Calculated properties

compound; system; method; remark; Fermi level, counted upwards from the conduction band minimum, at which the ion takes two electrons and parts into a neutral O vacancy and a distant ion (charge +1) [eV]
substitutional F at the O site in amorphous InGaZnO4; mean of the values at the individual sites; r2SCAN; "a learned potential made the glass; not checked against measurements; some of the neutral vacancies are shallow in r2SCAN, and may ionise in a larger cell"; 0.77